[DFT (LDA)] B2 CoAl in Pm-3m: cell volume per atom = 10.8 Å3/atom